DFT results

| formula | symmetry | case | method | electron affinity at the semilocal level [eV] | VBM depth below vacuum (semi-local functional) [eV] |
|---|---|---|---|---|---|
| rhombohedral TlSbO3 (0001) surface | R-3 | - | r2SCAN+rVV10 | 2.66 | 5.39 |
| MgZn2F6 | P-31m | (10-11) surface | r2SCAN+rVV10 | 3.80 | 9.08 |
| Li8HgCd3Cl16 | Pmmm | (401) surface | r2SCAN+rVV10 | 3.59 | 7.07 |
| TlBiO2 | P2/c | (010) surface | r2SCAN+rVV10 | 3.24 | 4.49 |
| monoclinic In(TeO3)Br (100) surface | P2_1/c | - | r2SCAN+rVV10 | 3.54 | 7.03 |
| CdI2-type GeI2 | P-3m1 | (0001) surface | r2SCAN+rVV10 | 3.56 | 5.67 |
| hexagonal TlAs4O6I (0001) surface | P6/mmm | - | r2SCAN+rVV10 | 3.16 | 6.20 |
| BiHgO2Cl | P21/m | (100) surface | r2SCAN+rVV10 | 4.60 | 6.99 |
| monoclinic Y(TeO3)F (100) surface | P2_1/m | - | r2SCAN+rVV10 | 3.45 | 6.91 |